hydroxylated α-cristobalite SiO2(101) (single silanols, 4.9 OH/nm²), reaction Mg-O-H* + GaMe3 → Mg-O-GaMe2* + CH4 (next cycle's ligand exchange; following O-H* + MgCp2 → O-Mg(C5H5)* + CpH and then O-Mg(C5H5)* + H2O → O-Mg(OH)* + CpH; the grafted Mg is bonded to two O and one OH of the surface), computational cell spanning 1.63 nm^2
functional: RPBE//r2SCAN+rVV10
remark: not checked against measurements; the starting surface has a lower form
adsorption energy before reaction (negative if bound): -0.43 eV
reaction energy (from the separated reactants to the separated products): -0.65 eV
reaction energy (from the separated reactants to the adsorbed products, before desorption): -0.58 eV
desorption energy of the gaseous product: -0.06 eV

hydroxylated beta-Ga2O3 (010) surface with 5.8 terminal and 5.8 bridging OH groups per square nanometre, reaction O-Sn(iPr)(NMe2)2* + H2O → O-Sn(iPr)(NMe2)(OH)* + HNMe2 (co-reactant's ligand exchange; following O-H* + Sn(iPr)(NMe2)3 → O-Sn(iPr)(NMe2)2* + HNMe2; the grafted Sn is bonded to one O and two OH of the surface), 1.37 nm² simulation cell
functional: ωB97M-V//r2SCAN+rVV10
remark: not checked against measurements; the reference surface relaxed to a lower form
adsorption energy before reaction (negative if bound): -1.01 eV
reaction energy (from the separated reactants to the separated products, at the best site found): -1.09 eV
reaction energy (from the separated reactants to the adsorbed products, before desorption): -0.32 eV